Calculated properties

* ordered Sc0.6In0.2Ga0.2N [Imm2]: MGGAC calculated electronic band gap 1.7 eV
* BaNbP2O8 [P-3m1], +2.25% shear strain between [0001] and [1-100]: TM (remark: doubtful: a missing or small moment may come from starting with too little spin, or none) calculated electronic band gap 0.0 eV
* TaAs [Cmcm]: AM05 calculated electronic band gap 0.0 eV
* Ca3Cu2Cd2P4 [P-3m1]: DFT-r2SCAN calculated electronic band gap 0.5 eV
* GdSiO [C2/m]: DFT-HSE06 calculated electronic band gap 1.1 eV
* C22H16N2 [P21/c], 0.5 GPa: HSE06+D3 calculated electronic band gap 2.7 eV
* monoclinic wolframite-type CuWO4: HSE12 (remark: not the ground state) calculated electronic band gap 3.9 eV; vs measured: CuWO4 (phase not stated): band gap = 2.3 eV (approximate, n-type)
* ordered Hf0.5Ti0.5Nb0.5Ta0.5C2 [P-1], under biaxial strain of -1.6% in the (100) plane: HSE12 calculated electronic band gap 0.0 eV
* HCl [I4mm], at 1.5 GPa: DFT-HSE06 calculated electronic band gap 6.4 eV
* Ga4BPAs4 [Imm2], under biaxial strain of +1% in the (100) plane: GW (G₀W₀@r2SCAN) calculated electronic band gap 0.9 eV
* C4H6 [C2/m]: OFR2 calculated electronic band gap 4.9 eV
* La2Pd4Al3Si [P-4m2], +2.4% biaxial strain in the (100) plane, other dimensions held: DFT-HSE06 calculated electronic band gap 0.0 eV